PBEsol0 gives cadmoselite (CdSe) a calculated band gap of 1.73 eV. Experimentally, it has a band gap of 1.75 eV (n-type). PBE+D3(BJ) gives LiGaSn2As4 (I-4, no. 82) (at 3 GPa) a calculated band gap of 0.44 eV. r2SCAN predicts that LaYAl2O6 (I-42m, no. 121) (-3% biaxial strain in the (001) plane, other dimensions held) has a calculated band gap of 4.08 eV. HSE06 predicts that anatase TiO2 (I41/amd, no. 141) has a calculated band gap of 3.52 eV. Experiment gives it a band gap of 3.2 eV (anatase). GW (G0W0 from LDA) predicts that 3C-SiC (F-43m) (+1.5% shear strain between [001] and [110]) has a calculated band gap of 2.22 eV. Experiment gives unstrained SiC (3C, F-43m) a band gap of 2.3 eV (indirect). WC predicts that Hf2CSi (Pmmn, no. 59) (at 3 GPa) has a calculated band gap of 0.00 eV. r2SCAN gives cubic perovskite PbZrO3 a calculated band gap of 2.85 eV. PBEsol gives RuPdNi2Si4 (Pm, no. 6) (+0.75% uniaxial strain along [010]) a calculated band gap of 0.00 eV.